First-principles data

(010) Pt4Pd2Ge3 surface (space group Amm2), 5.8-Å-thick slab by AM05 (remark: doubtful: it includes the strain energy of another functional's geometry) → E_surf 1.7 J m-2
(010) Al2In2N3P surface (space group Cm), 3.5-Å-thick slab by DFT-r2SCAN → E_surf 0.9 J m-2
(11-20) ZnCd2MgO4 surface (space group P3m1), 6.8-Å-thick slab by MACE-MPA-0 (machine-learned potential) → E_surf 0.7 J m-2
(001) C49 HfGe2 surface, 7.5-Å-thick slab by PET-OMAD-S (machine-learned potential) → E_surf 1.4 J m-2
(11-20) ordered PbS0.5Se0.5 surface (space group R-3m), 8.6-Å-thick slab by DFT-PBE → E_surf 0.2 J m-2
(010) Al2GaP3 surface (space group Imm2), 5.8-Å-thick slab by PET-OMAD-S (machine-learned potential) → E_surf 1.1 J m-2
(100) LaSbTe surface (space group P4/nmm), 8.7-Å-thick slab by PET-OMat-S (machine-learned potential) → E_surf 0.6 J m-2
(100) C54-TiSi2 surface, 3.6-Å-thick slab by PET-OMAD-S (machine-learned potential) → E_surf 2.2 J m-2
In (space group Fm-3m), (311) surface, 10.1 Å film by DFT-PBE → E_surf 0.3 J m-2 [experiment: In (I4/mmm): mean surface energy 0.674 J/m² (high temperature, near melting point)]
PtNi2 (space group P2/m), (001) surface, 6.3 Å film by MEAM (force field) → E_surf 1.6 J m-2
(11-20) GaNbC2 surface (space group P-3m1), 8.8-Å-thick slab by DFT-PBEsol → E_surf 1.9 J m-2
WMoSi4 (space group I41/amd), (001) surface, 7.8 Å film by DFT-r2SCAN (remark: doubtful: it includes the strain energy of another functional's geometry) → E_surf 2.5 J m-2